With harmonic transition-state theory on RPBE//rev-vdW-DF2, we obtain for the reaction MoOCl4* + Zn* → MoOCl3* + ZnCl* on the Mo(110) surface (remark: only an estimate, as no saddle converged) a common logarithm of the rate constant of the forward reaction in s⁻¹ per site, at 200 °C and unit coverages of 10.5, a common logarithm of the rate constant of the forward reaction in s⁻¹ per site, at 300 °C and unit coverages of 10.8, a common logarithm of the rate constant of the forward reaction in s⁻¹ per site, at 400 °C and unit coverages of 11.0 and a base-10 logarithm of the per-site reverse rate constant in s⁻¹ at 300 °C and unit coverages of 7.4.
With RPBE//rev-vdW-DF2, we obtain for an adlayer of cod on Si-terminated PtSi(011) (axes b < a < c) (1.58 nm² cell, cod: 1,5-cyclooctadiene) (remark: not checked against measurements; the surface itself rearranges; a forced packing, past saturation) an adsorption energy per adsorbate averaged over the adlayer, 4.4 per square nanometre, negative if bound of 2.31 eV.
Calculations on the gas-phase reaction AsH2Br → AsH + HBr with transition-state theory on r2SCAN-D4//ωB97M-V (remark: not checked against measurements; the products need a change of spin) yield a log10 of the high-pressure-limit rate constant in s⁻¹ at 200 °C of -9.5, a log10 of the high-pressure-limit rate constant in s⁻¹ at 300 °C of -5.4 and a log10 of the high-pressure-limit rate constant in s⁻¹ at 400 °C of -2.4.
Calculations on an ordered monolayer of the carboxylic acid C9H18O2 (R-COOH → RCOO* + H*, R = octyl, H* on a surface anion) on bare anatase TiO2(101) (2.58 molecules per nm², 1 per cell) with rev-vdW-DF2 (remark: this kind of calculation missed its lab check) yield a SAM thickness (uncoated surface's top atom to molecules' top atom, H atoms excluded) of 6.3 Å.
Calculations on gaseous WF2Cl2 (name: dichlorodifluorotungsten) with binary-encounter-Bethe (BEB) theory on Hartree-Fock orbitals with an ωB97M-V threshold (remark: not checked against measurements; Hartree-Fock's electronic state may differ from DFT's) yield a total electron ionization cross section at 70 eV of 11.5 Å², a total electron ionization cross section at 100 eV of 11.6 Å², a total electron ionization cross section at 200 eV of 9.66 Å², a total electron ionization cross section at 500 eV of 5.93 Å² and a total electron ionization cross section at 1000 eV of 3.66 Å².
Calculations on an O atom (bonded to 2 In and 2 Ga; to 1 In and 2 Ga without the defect; 2.83 Å from the defect) at interstitial H (charge -1; as a hydroxyl; nearest metals Ga at 2.4 Å, Ga at 2.5 Å, Zn at 2.5 Å, Zn at 2.7 Å and In at 2.9 Å) in InGaZnO4 in a low-density amorphous state at 5.53 g/cm³ with DFT (r2SCAN) (remark: such values missed their lab check; a learned potential made the glass; metals trap two of the electrons, and in HSE06 such forms are almost never as stable as charge +1; includes a lasting rearrangement of the glass; the sign means little, as η is near 1) yield a ¹⁷O quadrupolar coupling constant C_Q of 2.50 MHz and an electric field gradient asymmetry parameter of 0.90.
With harmonic transition-state theory on optB88-vdW//rev-vdW-DF2, we obtain for the reaction Ti(CH3CH(CH3)O)(NH)* + H* → Ti(NH)* + CH3CH(CH3)OH* on N/Ti-terminated TiN(100) (remark: the same calculation in rev-vdW-DF2 missed its lab check on barriers; the saddle is only one stage's, and another may be higher; DFT didn't follow the whole path) a common logarithm of the rate constant of the forward reaction in s⁻¹ per site, at 200 °C and unit coverages of -10.6, a common logarithm of the rate constant of the forward reaction in s⁻¹ per site, at 300 °C and unit coverages of -6.3, a common logarithm of the rate constant of the forward reaction in s⁻¹ per site, at 400 °C and unit coverages of -3.3 and a base-10 logarithm of the per-site reverse rate constant in s⁻¹ at 300 °C and unit coverages of 11.3.
Calculations on Os on Al's site paired with one Al vacancy in Os2Al3 (I4/mmm) with RPBE (remark: the same calculation in r2SCAN missed its lab check on diffusion in compounds; its lowest form is Os vacancy plus 2 × Os on Al's site; a lower path may exist; uses lower magnetic states in which it wasn't relaxed) yield an activation energy for migration along [001] of 2.87 eV, an activation energy for diffusion along c (formation + migration), stoichiometric crystal at 300 °C of 5.57 eV, an activation energy for c-axis migration, measured from the lowest-lying metastable configuration on the path of 2.22 eV and an ETS for migration along [001], with the unreconstructed defect as the energy zero of 2.21 eV.
Calculations on initially clean Al(110) after adsorption of 17.8 Cl atoms per nm² (surface area of 0.90 nm² per cell) with r2SCAN+rVV10 (remark: a rebuilt layer, which a real surface needn't reach) yield a pre-modification mean Bader charge of surface Al that becomes bonded to 1 added Cl of 0.00 e, a mean d(Al–Al) of intact back bonds, pre-modification, surface Al receiving 1 added Cl of 2.808 Å and a mean bond distance from surface Al carrying 1 added Cl to its back-bonded Al neighbors, intact bonds, after modification of 2.835 Å.
With r2SCAN with half a core hole, we obtain for an O atom (neighbours In at 2.07 Å (which has 4 O), In at 2.13 Å (4 O), In at 2.26 Å (5 O), In at 2.29 Å (5 O); 3.95 Å from the defect) at an O vacancy (charge +2; the missing O was bonded to 4 In; nearest metals In at 2.2 Å, In at 2.3 Å, In at 2.3 Å, In at 2.7 Å and In at 3.6 Å) in glassy In2O3 (broadening of 1 eV, energy axis shifted so the ZnO peak matches experiment) (remark: such values missed their lab check; a learned potential made the glass; includes a lasting rearrangement of the glass) an O K-edge absorption threshold (taken at a cross-section of 0.25 Mb) of 531.55 eV, an O K-edge XAS intensity-weighted average energy (IWAE, 528–548 eV) of 538.14 eV, a location of the 1st of 2 maxima in the O K-edge absorption cross-section of 533.5 eV and a hν at the 2nd of 2 O K-edge absorption maxima of 538.2 eV.
With optB88-vdW//r2SCAN+rVV10, we obtain for the reaction Ru(tmm)(CO)3 → Ru(tmm)(CO)3* (between the inhibitors; Ru(tmm)(CO)3 = tricarbonyl(trimethylenemethane)ruthenium) at a full inhibitor layer of 1,2,4-triazole (bound by triazole → C2H3N3*; 3.8 per nm²), less one molecule per cell, on bare Ru(0001) slab (A = 1.57 nm² per cell) (remark: not checked against measurements; the inhibitors move aside, over an unknown barrier; the top may be a constrained point on the way into the layer) a ΔETS (vs. separated reactants) of -0.40 eV and an ETS − EIS, with the adsorbed state as initial state (IS) of 0.52 eV.
Calculations on La2Rh7 (R-3m) (r2SCAN structure) with r2SCAN + Boltzmann transport with a constant mean free path (remark: this method missed its lab check; the bands' parts of the mean Hall coefficient nearly cancel, so unequal scattering could change even its sign; so anisotropic that a polycrystal's value can lie far from the mean) yield an ordinary Hall effect (OHE) coefficient in a weak a-axis magnetic field at 295 K (negative for electrons) of 0.174 ×10⁻¹⁰ m³/C, an ordinary part of the weak-field Hall coefficient at 295 K for H//c (RH < 0 if electron-like) of 2.03 ×10⁻¹⁰ m³/C and a direction-averaged initial slope dρ_H/dB of the ordinary Hall resistivity at 295 K (negative if electron-like) of 0.792 ×10⁻¹⁰ m³/C.
With optB88-vdW//r2SCAN+rVV10, we obtain for the reaction [C2H5O]* + Hf(NEtMe)4 → NEtMe* + [C2H5O]Hf(NEtMe)3 (Hf(NEtMe)4 = tetrakis(ethylmethylamido)hafnium) at a full inhibitor layer of ethanol (bound by EtOH → C2H5O* + ½ H2; 6.7 per nm²), less one molecule per cell, on bare W(110) slab (A = 1.48 nm² per cell) (remark: not checked against measurements; an inhibitor lifts off the surface, over an unknown barrier; from a constrained structure, not a true saddle; the reference layer relaxed to a lower form) a ΔETS (vs. separated reactants) of 2.38 eV and an ETS − EIS, with the adsorbed state as initial state (IS) of 3.44 eV.
With rev-vdW-DF2, we obtain for CF3C(O)2CHC(CF3)O_ads on iridium (111) (remark: this method missed its lab check) a formation energy relative to H2O(g), CH4(g), HF(g) and H2(g) of 9.19 eV.
With transition-state theory on r2SCAN+rVV10, we obtain for the reaction Ru(tmm)(CO)3 → Ru(tmm)(CO)2* + CO (Ru(tmm)(CO)3 = tricarbonyl(trimethylenemethane)ruthenium) at a full inhibitor layer of (dimethylamino)trimethylsilane (bound by SiMe3(NMe2) + H* → SiC3H9* + C2H7N; 3.9 per nm²) on a-Ta2O5 (4.7 OH/nm²) (lateral cell area 1.27 nm², under 10 Pa of gas) (remark: not checked against measurements; from a constrained structure, not a true saddle; one patch of a glass that a learned potential made; the slab has a lower form; with estimated vibrations) an Ea(from adsorbed state, 250 °C) in the Arrhenius rate law of 5.91 eV, a lg(A/s⁻¹) for the forward reaction of the adsorbed reactant, T = 250 °C of 12.8, a common logarithm of the forward reaction rate coefficient (per second, from the adsorbed state) at 250 °C of -44.1 and a log10 of the reactive sticking probability at 250 °C of -57.6.
Calculations on gaseous WCl4 (name: tungsten tetrachloride) with ωB97M-V//ωB97X-D3(BJ) yield a weight of W-centered 5d orbitals in the relaxed anion's excess-electron orbital of 71 %, a weight of Cl-centered 3p orbitals in the relaxed anion's excess-electron orbital of 24 % and a r.m.s. radius of the attached electron's orbital in the geometry-optimised anion of 1.7 Å.